At the LDA level, PdCoNiAuIn6 [No. 6] (remark: doubtful: it includes the strain energy of another functional's geometry) shows an energy of mixing ΔE_mix (reference states: PdNi2AuIn6 and PdCo2AuIn6, both in space group Pm) of -3.038 meV atom⁻¹.